formula  method  remark  result
CdS (10-10) (P6_3mc) on top of Ge (100) (Fd-3m), lattice match 2  r²SCAN+rVV10  -  ideal work of separation (W_sep) 0.946 J/m2; shortest film–substrate distance 2.35 Å; interfacial dipole energy 0.224 eV
P63/m Nb3Te4(10-10) on Pm-3m TmTl(110)  r²SCAN+rVV10  -  ideal work of separation (W_sep) 1.68 J/m2; shortest film–substrate distance 2.85 Å; interfacial contact potential -0.130 eV
Zn (0001) (P6_3/mmc) on top of FeB (001) (Pnma)  r²SCAN+rVV10  -  ideal work of separation (W_sep) 2.31 J/m2; shortest film–substrate distance 2.22 Å; interfacial contact potential -0.541 eV
NiAl (110) (Pm-3m) on top of GaSb (110) (F-43m)  r²SCAN+rVV10  -  shortest film–substrate distance 2.38 Å; interfacial dipole energy 0.596 eV
Sc2C (0001) (P-3m1) on top of BaS3 (001) (P-42_1m), lattice match 2  r²SCAN+rVV10  this method failed a lab check: work of separation  ideal work of separation (W_sep) 4.05 J/m2
AlB2 (0001) (P6/mmm) on top of Si3Ge (112) (P-4m2) [diamond structure (110)]  r²SCAN+rVV10  -  shortest film–substrate distance 2.03 Å; interfacial dipole energy 1.23 eV
BaMg2P2 (10-11) (P-3m1)/CsPbBr3 (100) (Pm-3m) interface  r²SCAN+rVV10 with HSE06 band edges  -  valence band offset ΔEv (positive if lower in the substrate) 0.348 eV; conduction band offset ΔEc (positive if lower in the substrate) 1.08 eV
TaSe2/1L-MoSe2 junction  r²SCAN+rVV10 with HSE06 band edges  this method failed a lab check: a barrier's change between two contacts, against spectra  electron injection barrier 1.59 eV; hole injection barrier 0.219 eV
Sr3GeO (010) (Pnma)/SrO2 (001) (I4/mmm) interface  r²SCAN+rVV10 with HSE06 band edges  -  valence band offset ΔEv (positive if lower in the substrate) 3.97 eV; conduction band offset ΔEc (positive if lower in the substrate) -0.0796 eV
W (110) (Pm-3n) on top of HgIn (01-12) (R-3m)  r²SCAN+rVV10  -  ideal work of separation (W_sep) 2.94 J/m2; shortest film–substrate distance 2.82 Å; interfacial contact potential 0.819 eV
TaB2 (0001) (P6/mmm) contact on ZnGeAs2 (110) (I-42d)  r²SCAN+rVV10 with HSE06 band edges  this method failed a lab check: a barrier's change between two metals on one substrate  electron injection barrier 0.345 eV; hole injection barrier 0.676 eV
I4/mmm In(101) on Fd-3m LaPt2(111)  r²SCAN+rVV10  -  shortest film–substrate distance 2.79 Å; interfacial contact potential 0.0338 eV
PbTa on amorphous ZrO2  DFT (r2SCAN)  a learned potential made the glass; this method failed a lab check: effective work function on HfO₂  effective work function (EWF) 4.13 eV
W (111) (Pm-3n) on top of NbAu2 (10-10) (P6/mmm)  r²SCAN+rVV10  -  ideal work of separation (W_sep) 5.60 J/m2; shortest film–substrate distance 2.52 Å; interfacial contact potential -0.0515 eV
Pt (111) (Fm-3m) on top of SrSi6N8 (100) (Imm2)  r²SCAN+rVV10  this method failed a lab check: work of separation  ideal work of separation (W_sep) 2.35 J/m2
FePt (101) (P4/mmm) on top of AgAlSe2 (101) (I-42d)  r²SCAN+rVV10  this method failed a lab check: work of separation  ideal work of separation (W_sep) 1.39 J/m2
SrS (100) (Fm-3m) on top of GeO2 (100) (P4_2/mnm)  r²SCAN+rVV10  -  ideal work of separation (W_sep) 0.755 J/m2; shortest film–substrate distance 2.39 Å; interfacial dipole energy -2.98 eV
AlP/Al0.3125Ga0.6875P on GaP(001)  HSE06 with spin–orbit coupling  -  conduction band offset ΔEc (positive if lower in the first layer) 0.427 eV; valence band offset ΔEv (positive if lower in the second layer) -0.414 eV; calculated bandgap of the first layer 2.20 eV; calculated bandgap of the second layer 2.22 eV
Zr3W on amorphous HfO2  r²SCAN with HSE06 band edges  a learned potential made the glass; doubtful  hole injection barrier 4.27 eV
Cd (10-10) (P6_3/mmc) on top of In4Se3 (010) (Pnnm)  r²SCAN+rVV10  -  shortest film–substrate distance 2.73 Å; interfacial dipole energy -0.128 eV
MgPd (111) (Pm-3m) on top of Au (111) (Fm-3m), lattice match 2  r²SCAN+rVV10  -  ideal work of separation (W_sep) 2.49 J/m2; shortest film–substrate distance 2.59 Å; interfacial contact potential -0.690 eV
BeHf on amorphous HfO2  r²SCAN with HSE06 band edges  a learned potential made the glass; doubtful  hole injection barrier 4.36 eV
Ru (0001)/Al2O3 (01−12) (corundum type) interface  r²SCAN+rVV10 with HSE06 band edges  -  electron injection barrier 4.19 eV
R-3m NaInSe2(01-12) on R3m InSe(0001)  r²SCAN+rVV10  -  ideal work of separation (W_sep) 0.196 J/m2; shortest film–substrate distance 3.53 Å; interfacial dipole energy 0.0516 eV